Computed values

Within r2SCAN, the (110) surface of V4CrMn3 [P4/mmm] (10.1 Å film) is found to have a γ_surf of 3.4 J/m2. Within PBEsol, a (110)-oriented surface of Zr-Ru compound Zr5Ru [P4/mmm] (t_film = 6.9 Å) is found to have an E_vac − EF of 3.9 eV. Within r2SCAN, a (110)-cut slab of Hf-Cu-In compound HfCu2In (≈9 Å thick, Cu → Co substitution at the outermost Cu sites) (remark: doubtful) is found to have a net magnetic moment μ of 0.1 μB per atom. Within r2SCAN, Mn incorporated on the Cu sublattice (Mn_Cu) in spinel Cu2GeO4 (substitution level 1/8) (remark: not the ground state) is found to have a unit-cell parameter a of 5.606 Å, a cell parameter along the c axis of 9.577 Å, an average bond length at the dopant site (4 nearest neighbors) of 1.911 Å and a lattice volume change on a per-atom basis of -0.295 %. Neutral Ta on the W site (Ta_W) in Ta-W-Ru compound Ta2WRu9 [P4/mmm] (pure-element reservoirs, 48-atom supercell) was studied in r2SCAN, where its energy of formation equals -0.7 eV. the Sr-Ca-Ir compound Sr2CaIr [Pnma] was studied in PET-OMat-S (machine-learned potential), where its compression modulus equals 29 GPa. Within HSE06, Ti incorporated on the Se sublattice (Ti_Se) in O4SeTe [Cc] (substitution level 1/4) is found to have a substitution energy of -7.1 eV. Within SOGGA, Pt3AgCu2Al2 [Pmmm] is found to have a near-Fermi-level density of states (DOS, window half-width ≈ 0.4 eV) of 0.245 states/eV per atom. Within r2SCAN, S incorporated on the Se sublattice (S_Se) in a sheet of HgSe2Te (substitution level 1/24) is found to have an electron affinity χ of 3.8 eV. Ca4Mg2CoRh3 [C2] was studied in HSE06, where its calculated electronic band gap equals 0.0 eV. Within HSE06, Br2ORb4 [I4/mmm] is found to have a calculated electronic band gap of 1.7 eV. Within LDA, a neutral vacancy on the O sublattice (V_O) (5-fold site) in calcium indium oxide (Ca6InO8) [Fm-3m] (pure-element reservoirs, 30-atom supercell) (remark: doubtful: it includes the strain energy of another functional's geometry) is found to have an energy of formation of 1.0 eV.